KO$_{6}$RuTe (P312, no. 149) by r2SCAN (remark: not the ground state) → largest local spin magnetic moment μ$_{spin}$ 1.740 μB